DFT results

1. La2CuZn3Al4 (P-4m2): r²SCAN average Bader volume of La 22.9 Å3, average Bader volume of Cu 21.4 Å3, average Bader volume of Zn 23.5 Å3, average Bader volume of Al 14.6 Å3
2. Sr<sub>6</sub>MnIn(BO<sub>3</sub>)<sub>6</sub> (P-1, #2): r²SCAN+U average Bader volume of Sr 16.2 Å3, average Bader volume of Mn 7.8 Å3, average Bader volume of In 11.5 Å3, average Bader volume of B 1.5 Å3, average Bader volume of O 14.5 Å3
3. C<sub>16</sub>H<sub>18</sub>AuCl<sub>2</sub>NO<sub>2</sub> (P-1, #2): r²SCAN+rVV10 average Bader volume of N 11.6 Å3, average Bader volume of H 6.5 Å3, average Bader volume of Au 20.6 Å3, average Bader volume of C 9.8 Å3, average Bader volume of O 16.2 Å3, average Bader volume of Cl 30.4 Å3
4. Ba<sub>3</sub>Ge<sub>6</sub>O<sub>12</sub>N<sub>2</sub> (P-3, #147): r²SCAN average Bader volume of Ba 25.3 Å3, average Bader volume of Ge 8.0 Å3, average Bader volume of O 16.3 Å3, average Bader volume of N 14.0 Å3
5. LaCo<sub>6</sub>Ge<sub>4</sub> (P-6m2, #187): r²SCAN average Bader volume of La 19.3 Å3, average Bader volume of Co 12.3 Å3, average Bader volume of Ge 15.1 Å3
6. SrCa<sub>3</sub>Zn<sub>2</sub> (P4mm, #99): r²SCAN average Bader volume of Sr 26.7 Å3, average Bader volume of Ca 21.5 Å3, average Bader volume of Zn 50.1 Å3
7. Ca<sub>2</sub>Pt<sub>4</sub>Zn<sub>3</sub> (Cmce, #64): r²SCAN average Bader volume of Ca 12.7 Å3, average Bader volume of Pt 23.5 Å3, average Bader volume of Zn 13.0 Å3
8. tetragonal Li2BaGeTe4 (I-42m, tetragonal): r²SCAN+rVV10 average Bader volume of Li 4.4 Å3, average Bader volume of Ba 28.8 Å3, average Bader volume of Ge 19.1 Å3, average Bader volume of Te 49.2 Å3
9. C<sub>22</sub>H<sub>26</sub>CuF<sub>6</sub>N<sub>6</sub>O<sub>2</sub>Si (P-1, #2): r²SCAN+rVV10 average Bader volume of F 14.5 Å3
10. Mg<sub>2</sub>Cu<sub>3</sub>In<sub>3</sub> (P6<sub>3</sub>/mcm, #193): r²SCAN average Bader volume of Mg 6.2 Å3, average Bader volume of Cu 21.0 Å3, average Bader volume of In 24.2 Å3
11. NbRh<sub>2</sub>Pd<sub>2</sub> (Cmcm, #63): r²SCAN average Bader volume of Nb 12.2 Å3, average Bader volume of Rh 15.5 Å3, average Bader volume of Pd 15.5 Å3
12. Y10Ge3As3 (P-62m): r²SCAN average Bader volume of Y 18.4 Å3, average Bader volume of Ge 34.1 Å3, average Bader volume of As 32.8 Å3